Computed values

Within r2SCAN+D3(BJ), a neutral V_{Ti} center in TiSi₄C₅ (I4̄, no. 82) (pure-element reservoirs, 40-atom supercell) is found to have a ΔE_f of 7.07 eV.

A neutral V_{Cu} center (site 2 of 2) in Cu₃Si (Pmmn, no. 59) (supercell of 32 atoms, under silicon-rich conditions) was studied in hybrid DFT (HSE06) (remark: doubtful: it includes the strain energy of another functional's geometry), where its ΔE_f equals 0.67 eV.

Within hybrid DFT (HSE06), a neutral V_{C} center in Y₅C (R3̄m, no. 166) (supercell of 24 atoms, under yttrium-rich conditions) (remark: doubtful: it includes the strain energy of another functional's geometry) is found to have a ΔE_f of 0.46 eV.

A neutral V_{Te} center (site 5 of 6) in SnGe₆STe₆ (Cm, no. 8) (pure-element reservoirs, 42-atom supercell) was studied in DFT (r2SCAN), where its ΔE_f equals 1.54 eV.

A neutral V_{Se} center (site 1 of 5) in W₃NbSe₅Te₃ (Cm, no. 8) (pure-element reservoirs, 24-atom supercell) was studied in rVV10 (remark: doubtful: it relaxed to a cell whose proportions differ from the given one's by over 8%), where its ΔE_f equals 3.10 eV.

Within r2SCAN+D3(BJ)-ATM, a neutral V_{Ta} center (next to 4 Mo, 4 Ta and 6 W) in Mo₃W₃Ta₂ (Pmm2, no. 25) (pure-element reservoirs, 32-atom supercell) (remark: doubtful: it includes the strain energy of another functional's geometry) is found to have a ΔE_f of 4.66 eV.

A neutral V_{Ga} center in AlGaS₃ (R32, no. 155) (pure-element reservoirs, 40-atom supercell) was studied in SevenNet-l3i5 (machine-learned potential), where its ΔE_f equals 3.16 eV.

Within hybrid DFT (HSE06), a neutral Sb vacancy in InGa2AlSb4 (I-42m) (32-atom cell, from the pure elements) (remark: doubtful: it includes the strain energy of another functional's geometry) is found to have a ΔE_f of 3.13 eV.

A neutral V_{O} center (5-fold site) in SnMgO₂ (Aem2, no. 39) (pure-element reservoirs, 32-atom supercell) was studied in HSE06+D3(BJ) (remark: doubtful: it includes the strain energy of another functional's geometry), where its ΔE_f equals 5.66 eV.

A neutral V_{Al} center (site 1 of 3) in Al₃CaGe (P1, no. 1) (pure-element reservoirs, 25-atom supercell) was studied in DFT (r2SCAN) (remark: doubtful: it includes the strain energy of another functional's geometry), where its ΔE_f equals 0.05 eV.

Within PET-OMAD-S (machine-learned potential), a neutral Te_{S} center (site 2 of 4) in Zn₃Cd₃S₄Te₂ (P3m1, no. 156) (pure-element reservoirs, 36-atom supercell) is found to have a ΔE_f of 0.91 eV.

Within r2SCAN+SOC, a neutral V_{Hf} center in CuMoTiHf (P4mm, no. 99) (pure-element reservoirs, 32-atom supercell) (remark: doubtful: it includes the strain energy of another functional's geometry) is found to have a ΔE_f of 3.46 eV.

Within PET-OMat-S (machine-learned potential), a neutral V_{C} center (site 1 of 5) in NbTaC₂ (P1̄, no. 2) (pure-element reservoirs, 32-atom supercell) is found to have a ΔE_f of 0.10 eV.

A neutral Ag interstitial in Ag4GaSn (C2/m) (24-atom cell, from the pure elements) was studied in PET-OMat-S (machine-learned potential), where its ΔE_f equals 0.66 eV.

Within DFT (PBEsol), a neutral V_{O} center (site 1 of 2) in AgBO₂ (C2/m, no. 12) (pure-element reservoirs, 32-atom supercell) is found to have a ΔE_f of 4.78 eV.

A neutral Znᵢ center in Zn₆SSe₂Te₃ (Cm, no. 8) (pure-element reservoirs, 24-atom supercell) was studied in hybrid DFT (HSE06), where its ΔE_f equals 2.30 eV.

A neutral V_{Bi} center (site 1 of 2) in Bi₂Sb₄SeTe₈ (P3m1, no. 156) (pure-element reservoirs, 45-atom supercell) was studied in HSE06+D3(BJ) (remark: doubtful: it includes the strain energy of another functional's geometry), where its ΔE_f equals 3.17 eV.

Within DFT (r2SCAN), a neutral Si_{Ge} center in GeSi₈C (Cm, no. 8) (pure-element reservoirs, 60-atom supercell) is found to have a ΔE_f of -0.06 eV.

A neutral V_{Ni} center (next to 10 Ni and 2 Ru) in Ni₈Ru (I4/mmm, no. 139) (supercell of 27 atoms, under nickel-rich conditions) was studied in DFT (PBEsol), where its ΔE_f equals 1.75 eV.

A neutral V_{Pd} center (site 2 of 4) in Al₂Pd₉Nb (P4/mmm, no. 123) (pure-element reservoirs, 48-atom supercell) was studied in PET-OMAD-S (machine-learned potential), where its ΔE_f equals 1.69 eV.

A neutral Oᵢ center in Hf₅S₂Se₆Te₂ (P3m1, no. 156) (pure-element reservoirs, 45-atom supercell) was studied in r2SCAN+D3(BJ) (remark: doubtful), where its ΔE_f equals -2.27 eV.

A neutral V_{Sc} center (site 2 of 2) in Sc₃SiSe₂ (C2/c, no. 15) (pure-element reservoirs, 36-atom supercell) was studied in hybrid DFT (HSE06) (remark: doubtful: it includes the strain energy of another functional's geometry), where its ΔE_f equals 2.70 eV.

A neutral Sn_{Rh} center (site 1 of 3) in Sn₃AgRh₄Sr₂ (P4̄m2, no. 115) (pure-element reservoirs, 30-atom supercell) was studied in r2SCAN+rVV10, where its ΔE_f equals 1.65 eV.

Within BEEF-vdW, a neutral V_{Rh} center in InRhIrZr (I4̄m2, no. 119) (pure-element reservoirs, 32-atom supercell) (remark: doubtful: it includes the strain energy of another functional's geometry) is found to have a ΔE_f of 1.68 eV.